Simulation summary

At the harmonic transition-state theory on RPBE//rev-vdW-DF2 level, the decomposition of adsorbed SiBr2Cl to adsorbed SiBrCl and adsorbed Br on the silicon-terminated (10-11) face of hexagonal MoSi2 (remark: the surface itself rearranges) shows a log10 of the forward rate constant in s⁻¹ (200 °C) of 11.7, a log10 of the forward rate constant in s⁻¹ (300 °C) of 11.9, a log10 of the forward rate constant in s⁻¹ (400 °C) of 12.1 and a log10 of the backward rate constant in s⁻¹ (300 °C, per site at unit coverages) of 4.2.
According to harmonic transition-state theory on RPBE//rev-vdW-DF2, the conversion of adsorbed Ni(acac)2 and adsorbed O to adsorbed Ni(CH3C(O)CHC(CH2)O)(acac) and adsorbed OH on Ni(111) (acac: acetylacetonate) (remark: the barrier may be too low, as DFT didn't follow the whole path) has a log10 of the forward rate constant in s⁻¹ (200 °C, per site at unit coverages) of 7.3, a log10 of the forward rate constant in s⁻¹ (300 °C, per site at unit coverages) of 8.4, a log10 of the forward rate constant in s⁻¹ (400 °C, per site at unit coverages) of 9.1 and a log10 of the backward rate constant in s⁻¹ (300 °C, per site at unit coverages) of 6.6.